First-principles data

1st TS of Ga-Sb scission in GaSb wet etching (etchant HBr, water solvent, cluster model Ga(OH)₂(H₂O)-SbH₂), 3 further explicit waters, etchant at 1 mol/L, its parts already together, a path on which the metal first binds the new group; at this point: Ga-Br forms; B3LYP-D4/C-PCM; Ga–Sb(leaving group) distance 2.621 Å; unsigned wavenumber of the imaginary mode 42 cm-1; Ga-Br distance (forming bond) 3.099 Å; attack angle relative to the bond to the leaving group 93 degrees